Calculated properties

RhCuAl2 (No. 25) by DFT (PBE) -> density of electronic states g(E) within roughly 0.4 eV on either side of the Fermi level 0.302 states/eV per atom
α-PbO2 (Pbcn), (100) surface, 7.6 Å film by hybrid DFT (HSE06) -> calculated E_gap 1.28 eV [experimental value: bulk PbO2 (β, P42/mnm): optical gap 1.7 eV]
TaS2 (R-3m), sheet, 1 layer by PBE+D3(BJ) -> cleavage energy Ecl 0.54 J m-2
CaSi2, (11-20)-oriented slab, thickness ~12 Å, Sr replacing the outermost Ca atoms by PBEsol+D3(BJ) -> E_vac − EF 3.49 eV